Calculated properties

- YScAl2O6 (space group P21/c), at 7.5 GPa: DFT-PBEsol hole mass (harmonic mean over directions) 1.118 m_e
- InAlAsSb (space group Pmm2), +1.2% biaxial strain in the (001) plane: DFT-PBE lowest optical phonon at the zone centre (negative if imaginary) 58.74 cm⁻¹
- monoclinic Cr$_3$WO$_8$ (space group Pm), -1% biaxial strain in the (001) plane: DFT-PBE lattice constant a 4.776 Å, lattice constant b 2.912 Å, lattice constant c 9.612 Å, density 5.813 g/cm³, mean distance to the nearest neighbour 1.902 Å, shortest distance from O to its first shell of neighbours 1.844 Å
- orthorhombic AlGa$_3$N$_4$ (space group Pmc2$_1$), -3% uniaxial strain along [100]: GFN1-xTB (tight binding) volume 12.6 Å³/atom
- MoS$_2$ (molybdenum disulfide), freestanding sheet, -0.8% biaxial strain in its plane: DFT-HSE06 theoretical smallest direct gap 2.435 eV
- MgNiSe2 (space group Cm): DFT-PBE density 4.443 g/cm³, mean distance to the nearest neighbour 2.405 Å, lattice constant a 15.40 Å, lattice constant b 4.071 Å, lattice constant c 8.937 Å, β of the conventional cell 105.3 °
- rutile SnO2 (space group P42/mnm), +3.6% biaxial strain in the (001) plane: DFT-PBE theoretical smallest direct gap 0.714 eV; vs experimental value: unstrained SnO2 (rutile, P42/mnm): band gap 3.7 eV (0 K)
- trigonal CSi$_7$ (space group P3m1): DFT-r2SCAN density of states within about 0.2 eV of the Fermi level 0.061 states/eV per atom